Calculated properties

compound; case; theory; remark; result
(100)-oriented Si0.5Ge0.5 with a bare surface (tilted dimers, p(2×2) superstructure); "surface Ge atom (bonded to Si and Ge, and to Mo of the adsorbate; 0.5 Å below the adsorbate-free surface's top heavy atom) beside reacted MoO2Cl2 (split into ClMoO2 (on Ge and Si) and Cl (on Si)), adsorbed at a surface density of 0.82 × 10¹⁴ per cm²"; r2SCAN ΔSCF on r2SCAN+rVV10 geometries; "its lab check passed, but had no case like this; one random arrangement of the alloy; a 3p hole stands in for the 3d one; other products may be lower"; "core-level Ge 3d5/2 binding energy (from the vacuum level of the adsorbate-free surface, calibrated to one measured line) 34.39 eV; core-level Ge 3d5/2 binding-energy shift (relative to the substrate's own line) 0.48 eV; initial-state part of the Ge 3d5/2 shift (relative to the substrate's own line) 0.56 eV; final-state (screening) part of the Ge 3d5/2 shift (relative to the substrate's own line) -0.08 eV"
Ge(100)-p(2×2) (clean, buckled dimers); "surface Ge atom (bonded to 3 Ge, and to Cl of the adsorbate; 0.5 Å below the adsorbate-free surface's top heavy atom) beside reacted HCl (split into Cl (on Ge) and H (on Ge)), adsorbed at a surface density of 0.78 × 10¹⁴ per cm²"; HSE06 ΔSCF on r2SCAN+rVV10 geometries; "a 3p hole stands in for the 3d one; other products may be lower"; "core-level Ge 3d5/2 binding energy (from the vacuum level of the adsorbate-free surface, calibrated to one measured line) 34.28 eV; core-level Ge 3d5/2 binding-energy shift (relative to the substrate's own line) 0.46 eV"
clean Cu(111) surface; "Ge atom (in C3H9GeO3; bonded to 3 O, and to Cu of the surface) of reacted Ge(OMe)4 (split into C3H9GeO3 (on Cu) and CH3O (on Cu)), adsorbed at a surface density of 1.14 × 10¹⁴ per cm²"; PBEsol ΔSCF on r2SCAN+rVV10 geometries; "its lab check passed, but had no case like this; a 3p hole stands in for the 3d one; other products may be lower"; core-level Ge 3d5/2 binding energy (from the Fermi level, calibrated to one measured line) 30.17 eV
(2×2)-O_fcc/Ir(111) at θ_O = 0.25; "Ge atom (in GeH2; bonded to 2 H, and to 2 Ir of the surface) of reacted GeH4 (split into GeH2 (on Ir) and 2 × H (on Ir)), adsorbed at a surface density of 0.98 × 10¹⁴ per cm²"; r2SCAN ΔSCF on r2SCAN+rVV10 geometries; "its lab check passed, but had no case like this; a 3p hole stands in for the 3d one; other products may be lower"; core-level Ge 3d5/2 binding energy (from the Fermi level, calibrated to one measured line) 29.01 eV